First-principles data

compound  case  functional  remark  result
Ru(0001) slab with adsorbed Al(acac)(CH3)2  acac: acetylacetonate  detailed balance with unit sticking on rev-vdW-DF2  this method missed its lab check on binding energies; a pose with a barely broken bond is lower; some starts fell apart, so it may be short-lived  common logarithm of the desorption rate coefficient k_des in s⁻¹ at 200 °C -3.2; common logarithm of the desorption rate coefficient k_des in s⁻¹ at 300 °C 1.0; common logarithm of the desorption rate coefficient k_des in s⁻¹ at 400 °C 4.0
gas-phase dissociative electron attachment e⁻ + SbCl2(OEt) → SbCl2⁻ + OEt  -  ωB97M-V//ωB97X-D3(BJ)  not checked against measurements; a ground state's spin is unsure; a structure keeps a stray imaginary mode  thermochemical threshold at 0 K 1.16 eV